Compound & Space group & Functional & Lowest optical phonon at the zone centre (negative if imaginary) [cm⁻¹] \\
\hline
ZrTiPdIn & P4mm & DFT-PBEsol & 94.05 \\
tetragonal Ga₂ZnPt₂ & P4/mbm, no. 127 & PET-OMat-S (machine-learned potential) & 54.12 \\
rhombohedral PdPtCo₃ & R3m, no. 160 & DFT-PBEsol & 65.53 \\
tetragonal Cu₂NiSi & I4̄m2, no. 119 & DFT-PBEsol & 145.3 \\
tetragonal IrCs₂Cl₄Br₂ & I4/mmm, no. 139 & DFT-PBEsol & 43.44 \\
cubic In₂Zr₆N & Fm3̄m, no. 225 & DFT-PBEsol & 76.65 \\
trigonal AuPt₂Sr₆ & P3̄1m, no. 162 & DFT-PBEsol & 48.18 \\
rhombohedral CrLiSe₂ & R3̄m, no. 166 & SevenNet-l3i5 (machine-learned potential) & 116.6 \\